1. indium phosphide, H–B complex (H_i–B_In), charge +1, C3v symmetry, local vibrational mode: the highest of 10, mainly a stretch of P-H: r²SCAN fractional contribution of the defect's hydrogen atom to the kinetic energy of the mode 0.97, mode KE fraction on one P (1.42 Å from defect H) 0.03, angle of the mode eigenvector to a ⟨111⟩ axis at the defect's hydrogen atom 0 deg
2. reaction Al(iPr-amd)(CH3)2* → Al(iPr-amd)(CH3)* + CH3* on Al/Cu-terminated θ-CuAl2(101), iPr-amd: N,N'-diisopropylacetamidinate: harmonic transition-state theory on RPBE//rev-vdW-DF2 (remark: an earlier saddle may be higher; no saddle was found on the path; the reactant is unbound in this method, so this means little) base-10 logarithm of the forward reaction rate constant in s⁻¹ at 200 °C 11.6, base-10 logarithm of the forward reaction rate constant in s⁻¹ at 300 °C 11.9, base-10 logarithm of the forward reaction rate constant in s⁻¹ at 400 °C 12.2